First-principles data

- orthorhombic In2GaAl3P6 (C222): PBEsol lowest optical phonon frequency at Γ (imaginary shown as negative) 72.27 cm^-1, direction-averaged optical dielectric constant 9.543, isotropic average of the lattice thermal conductivity tensor at 300 K 27.44 W m⁻¹ K⁻¹, directionally averaged lattice thermal conductivity at 300 K without isotope scattering 27.60 W m⁻¹ K⁻¹, direction-averaged n(0) 3.089
- ZrSn (Cmcm): r2SCAN lowest optical phonon frequency at Γ (imaginary shown as negative) 56.93 cm^-1
- tetragonal Ag2ZnF4 (I-4): r2SCAN lowest optical phonon frequency at Γ (imaginary shown as negative) -25.95 cm^-1, direction-averaged optical dielectric constant 2.267, direction-averaged n(0) 1.506
- orthorhombic BaO3 (Aea2), P = 10 GPa: HSE06 lowest optical phonon frequency at Γ (imaginary shown as negative) -50.69 cm^-1
- CaCdPH (R-3m): rev-vdW-DF2 lowest optical phonon frequency at Γ (imaginary shown as negative) 72.50 cm^-1
- orthorhombic Fr2CuAgTiTe4 (C222): HISS+SOC lowest optical phonon frequency at Γ (imaginary shown as negative) 23.11 cm^-1
- tetragonal NiAu (P4/nmm), P = 4 GPa: r2SCAN lowest optical phonon frequency at Γ (imaginary shown as negative) 76.81 cm^-1
- tetragonal CsAgMgTe2 (I-4m2), uniaxial strain ∥ [100]: +3%, transverse dimensions constant: PBEsol lowest optical phonon frequency at Γ (imaginary shown as negative) 40.98 cm^-1, direction-averaged optical dielectric constant 6.252, direction-averaged n(0) 2.500
- hexagonal Ti6AgAl (P-6m2): PBEsol lowest optical phonon frequency at Γ (imaginary shown as negative) 103.0 cm^-1
- D022 VPt3 (I4/mmm), +1.5% uniaxial strain along [110], other dimensions held: r2SCAN lowest optical phonon frequency at Γ (imaginary shown as negative) 106.9 cm^-1
- hcp Ir (P63/mmc), +2.4% biaxial strain in the (11-20) plane: optB88-vdW lowest optical phonon frequency at Γ (imaginary shown as negative) 98.68 cm^-1
- MgSiO3 post-perovskite (Cmcm): rev-vdW-DF2 lowest optical phonon frequency at Γ (imaginary shown as negative) 207.7 cm^-1, isotropic average of the lattice thermal conductivity tensor at 300 K 15.66 W m⁻¹ K⁻¹, directionally averaged lattice thermal conductivity at 300 K without isotope scattering 15.92 W m⁻¹ K⁻¹; vs measured: MgSiO3 (enstatite, Pbca): thermal conductivity 4.47 W/(m K) (293 K)
- rhombohedral InGa5ScN7 (R3m): r2SCAN lowest optical phonon frequency at Γ (imaginary shown as negative) 46.68 cm^-1
- tetragonal Cd2GeSe4 (I-4): PET-MAD-S 1.6 (machine-learned potential) lowest optical phonon frequency at Γ (imaginary shown as negative) 54.18 cm^-1
- BaLaCuSe3 (Cmcm): r2SCAN lowest optical phonon frequency at Γ (imaginary shown as negative) 44.61 cm^-1
- MgTlF3 fluoroperovskite, P = 8 GPa: r2SCAN lowest optical phonon frequency at Γ (imaginary shown as negative) 124.1 cm^-1, direction-averaged optical dielectric constant 3.199, direction-averaged n(0) 1.788, optical birefringence (extraordinary minus ordinary) 0.000